First-principles data

r²SCAN+rVV10 predicts that a single Al adatom on Ag(111) under 1.5% of biaxial tension has a dTS(ad–Ag), shortest, lowest-barrier hop of 2.49 Å, a hTS of the easiest hop (zero at the clean surface's outermost atom) of 1.81 Å, a Bader charge in the transition state (TS) of the easiest hop of 0.79 e and an unsigned Hirshfeld spin moment of the adatom in the transition state for the easiest hop of 0.00 μB.